DFT results

Formula  Space group  Theory  Result  lab value
NH6AsO4  I-42d  HSE  theoretical smallest direct band-gap energy Eg,dir 6.43 eV; theoretical band-gap energy (incl. SOC) 6.31 eV; crystallographic density Dx 2.27 g/cm³; ΔE vs. competing phases 55 meV per atom  density = 2.311 g/cm³ (tetragonal)
AgInMg2Te4  #121  HSE  theoretical smallest direct band-gap energy Eg,dir 2.05 eV; theoretical band-gap energy (incl. SOC) 1.79 eV  -
BaSTe2  #113  HSE  theoretical smallest direct band-gap energy Eg,dir 1.16 eV; theoretical band-gap energy (incl. SOC) 0.90 eV  -
Ag2S  #63  HSE  theoretical smallest direct band-gap energy Eg,dir 2.13 eV; theoretical band-gap energy (incl. SOC) 1.69 eV  Ag2S (P21/c): band gap = 1.1 eV (approximate value), band gap = 1.14 eV
AsKMg  #129  HSE  theoretical smallest direct band-gap energy Eg,dir 2.06 eV; theoretical band-gap energy (incl. SOC) 1.92 eV  -
Ag2VO2(PO4)  C2/m  HSE  theoretical smallest direct band-gap energy Eg,dir 3.34 eV  -
Bi5KNb4O18  #8  HSE  theoretical smallest direct band-gap energy Eg,dir 4.05 eV; theoretical band-gap energy (incl. SOC) 3.73 eV  -
Cu2SiTe3  #9  HSE  theoretical smallest direct band-gap energy Eg,dir 0.95 eV; theoretical band-gap energy (incl. SOC) 0.67 eV  -
AsSb3Te6  #160  HSE  theoretical smallest direct band-gap energy Eg,dir 0.43 eV  -
Ga6O14Sr5  #14  HSE  theoretical smallest direct band-gap energy Eg,dir 4.76 eV; theoretical band-gap energy (incl. SOC) 4.76 eV; crystallographic density Dx 4.90 g/cm³; ΔE vs. competing phases 10 meV per atom  -
Cu2Ga2Te3Se  C2  HSE  theoretical smallest direct band-gap energy Eg,dir 1.34 eV  -
Cs4I5In  #166  HSE  theoretical smallest direct band-gap energy Eg,dir 4.13 eV  -